First-principles data

formula & case & theory & remark & relative TS energy (separated reactants = 0) [eV] & energy barrier for the reverse reaction, starting from an intermediate [eV] \\
\hline
α-cristobalite SiO$_2$(101) surface with 4.9 single silanols/nm² & etch step (*NH)SiF2(CH3) + HF(g) + NH3(g) → *NH2 + NH3(g) + SiF3(CH3)(g) (HF breaking the last Si-N back bond, with NH3 as the proton's relay), periodic slab with a lateral area of 1.63 nm² & HSE06-D3(BJ)//r2SCAN+rVV10 & r2SCAN+rVV10 missed its lab check on barriers; a lower path may exist & -1.05 & 0.26 \\